{"compound": "wet-chemical oxidation by aqueous ClO⁻ of the Ge-H bond in GeH2(GeH3)-H (cluster model for germanium)", "system": "3 extra explicit waters, c(etchant) = 1 mol/L, oxidation in one step", "method": "ωB97M-V/SMD//B3LYP-D4", "remark": "this method missed its lab check; B3LYP-D4 and ωB97M-V disagree, so the saddle may be misplaced; only the oxidant's O transfer was searched, and its Cl transfer may be much faster; ωB97M-V's barriers for Ge and SiGe are far above those from measured etch rates", "Gibbs energy barrier at 25 °C (largest rise from the reactants or any minimum reached first) [kJ/mol]": 133.8, "log10 of the Eyring rate per bond in s⁻¹ (25 °C, 1 mol/L of etchant)": -10.7, "log10 of the second-order Eyring rate constant per bond in L mol⁻¹ s⁻¹ (25 °C, dilute limit)": -10.7}
{"compound": "zinc-blende GaAs", "system": "H_i-As_Ga associate, charge 0, spin 1/2, about C3v symmetry, nucleus: Ga with 4 As at 2.44 to 2.46 Å and 1 H at 2.62 Å, 2.46 Å from the atom with the most spin, mean of 3 alike", "method": "DD-PBE0 on HSE06 geometries", "remark": "this charge is never the stable one; the isotropic part lacks core polarization", "isotropic ⁶⁹Ga hyperfine coupling a [MHz]": -21.2, "axial ⁶⁹Ga hyperfine coupling b (A∥ = a + 2b) [MHz]": -0.23}
{"compound": "an adlayer of hfac on Al/Cu-terminated θ-CuAl2(101)", "system": "1.88 nm² cell, hfac: hexafluoroacetylacetonate", "method": "RPBE//rev-vdW-DF2", "remark": "not checked against measurements; at best metastable in rev-vdW-DF2", "mean formation energy per adsorbate (3.2 per nm², against H2O(g), CH4(g), HF(g) and H2(g)) [eV]": 11.80}
{"compound": "In-Zn-O in the amorphous phase (In:Zn at. ratio 5:1)", "system": "O atom (bonded to 4 In; 2.39 Å from the defect) at an O vacancy with one H 4.1 Å away (charge +1; as H on metal; the missing O was bonded to 4 In; the metals nearest to the vacant site are In at 2.2 Å, In at 2.3 Å, In at 2.5 Å, In at 2.7 Å and Zn at 2.9 Å)", "method": "r2SCAN meta-GGA", "remark": "not checked against measurements; a learned potential made the glass; without the cell's charged background, about 0.2 eV higher per unit of positive charge; with the core hole its sign may differ", "initial-state O 1s binding-energy shift (relative to its element's mean in the defect-free film) [eV]": 0.31, "initial-state O 1s binding-energy shift (relative to the same atom without the defect) [eV]": -0.32}
{"compound": "Re at the Σ5 (310)[001] symmetric tilt grain boundary in fcc Cu", "system": "one solute atom per 0.81 nm²", "method": "RPBE", "remark": "only its sign in r2SCAN was checked against measurements", "Rice-Wang change in the work of separation per solute atom (negative if embrittling) (solute at its most stable site on either fracture surface) [eV]": -0.12}
{"compound": "gas-phase formation of Ir(C2H5)(CO)3 and Al(C2H5)2Cl from IrCl(CO)3 and Al(C2H5)3 via ligand exchange", "method": "ωB97M-V//ωB97X-D3(BJ)", "Eckart tunneling factor at the highest transition state (100 °C)": 1, "Eckart tunneling factor at the highest transition state (200 °C)": 1, "Eckart tunneling factor at the highest transition state (300 °C)": 1, "Eckart tunneling factor at the highest transition state (400 °C)": 1}
{"compound": "Ga-Zn-O in the amorphous phase (Ga:Zn at. ratio 1:5)", "system": "Zn atom (bonded to 4 O; 3.70 Å from the defect) at interstitial H (charge -1; as a hydroxyl; nearest metals Zn at 2.4 Å, Zn at 2.5 Å, Zn at 2.5 Å, Zn at 2.6 Å and Ga at 2.8 Å)", "method": "LAK on r2SCAN geometries", "remark": "such values missed their lab check; a learned potential made the glass; metals trap two of the electrons, and in HSE06 such forms are almost never as stable as charge +1; includes a lasting rearrangement of the glass", "quadrupole coupling C_Q of ⁶⁷Zn [MHz]": 16.0}
{"compound": "cuprite Cu2O", "system": "H_i-V_O associate, charge +1, atom: Cu with 1 H at 1.62 Å and 1 O at 1.90 Å, 1.6 Å from the defect", "method": "r2SCAN ΔSCF", "remark": "such values missed their lab check, which had only other elements; the H fills the vacancy", "core-level Cu 2p binding-energy shift (relative to the perfect crystal) [eV]": 1.05, "initial-state part of the Cu 2p shift (relative to the perfect crystal) [eV]": 0.97, "final-state (screening) part of the Cu 2p shift (relative to the perfect crystal) [eV]": 0.08}
{"compound": "GeSe glass", "system": "one Ar atom, at one cell's bottleneck, in a ring of 11 Ge and 5 Se atoms, centred 1.83 Å from the nearest atom of the undisturbed glass, closest contact Ar to Se 3.00 Å", "method": "rev-vdW-DF2 on r2SCAN+rVV10 geometries", "remark": "not checked against measurements; a learned potential made the glass; the top is approximate, as no saddle converged", "barrier to permeation (highest point of the easiest path through the glass, relative to the free gas) [eV]": 1.41, "barrier to diffusion (highest point of the easiest path through the glass, relative to the lowest site) [eV]": 1.20}
{"compound": "monoclinic HfO2", "space_group": "P21/c", "system": "W_Hf-La_Hf associate, charge +2, spin 1/2, about C1 symmetry, nucleus: La with 7 O at 2.30 to 2.42 Å, part of the defect, 4.38 Å from the atom with the most spin", "method": "HSE06 hybrid DFT", "net spin on the atom (in its Voronoi cell) [electrons]": 0.021, "net s spin on the atom (in its PAW sphere) [electrons]": 0.003, "net p spin on the atom (in its PAW sphere) [electrons]": 0.014, "net d spin on the atom (in its PAW sphere) [electrons]": 0.003, "net f spin on the atom (in its PAW sphere) [electrons]": 0.003}
{"compound": "gaseous Y(EtCp)", "system": "name: (ethylcyclopentadienyl)yttrium", "method": "CCSD(T)//ωB97X-D3(BJ)", "remark": "not checked against measurements; a ground state's spin is unsure", "vertical ionization energy [eV]": 5.63, "adiabatic ionization energy (the cation is rearranged) [eV]": 5.50, "vertical electron affinity [eV]": 0.31, "adiabatic electron affinity [eV]": 0.38}
{"compound": "α-cristobalite SiO2(101) surface with 4.9 single silanol groups per nm²", "system": "band of the Mo-Cl stretch of Cl bonded to Mo (mixed with the Mo-S stretch of SH bonded to Mo; one mode per cell) at the reacting site after the step O-MoOCl3* + H2S → O-MoOCl2(SH)* + HCl (earlier: MoOCl4 binds at O-H and loses Cl as HCl), 1.6 nm² surface cell", "method": "rev-vdW-DF2", "remark": "such values missed their lab check in r2SCAN+rVV10; the product may have lower forms; less sure, as it couples to atoms that were held", "harmonic wavenumber [cm-1]": 361}